an optimally tuned hybrid with spin-orbit coupling run on LiNbO3-type zinc metastannate (R3c, rhombohedral) finished: calculated band gap = 3.73 eV; vs experiment: band gap 3.4 eV
DFT (r2SCAN) run on MoSrBa2O6 (P21/c, monoclinic) finished: calculated band gap = 2.64 eV
r2SCAN+rVV10 run on NbCoSr4O8 (Cmmm, orthorhombic) finished: calculated band gap = 1.67 eV
HSE06 with spin-orbit coupling run on K2In7Bi (P4mm) finished: calculated band gap = 0.00 eV
DFT (PBEsol) run on V2Sb (I4/mmm, tetragonal) finished: calculated band gap = 0.00 eV
hybrid DFT (HSE06) run on Ba2TmCl7 (P21/c) (remark: 4f levels left out) finished: calculated band gap = 6.36 eV
hybrid DFT (HSE06) run on Pb4SeCl6 (Cm, monoclinic) finished: calculated band gap = 2.85 eV
DFT (r2SCAN) run on Sr5Al9 (R-3m) finished: calculated band gap = 0.00 eV
hybrid DFT (HSE06) run on WHo2O6 (P2/c, monoclinic) (remark: 4f levels left out) finished: calculated band gap = 4.84 eV
DFT (r2SCAN) run on Heusler Co2FeSn (Fm-3m) finished: calculated band gap = 0.00 eV
hybrid DFT (HSE06) run on GaRbSe3 (P21/c, monoclinic) finished: calculated band gap = 2.55 eV
r2SCANh run on CaAg8Zn15Ga8S32 (I-4) finished: calculated band gap = 2.71 eV
hybrid DFT (HSE06) run on Ti3GeO8 (C222, orthorhombic) finished: calculated band gap = 4.05 eV
hybrid DFT (HSE06) run on ZnK2O2 (Ibam, orthorhombic) finished: calculated band gap = 3.71 eV
DFT (r2SCAN) run on Hf3AuN (Cmcm) finished: calculated band gap = 0.00 eV
r2SCAN+rVV10 run on HgLi2SiSe4 (Pmn21, orthorhombic) finished: calculated band gap = 1.82 eV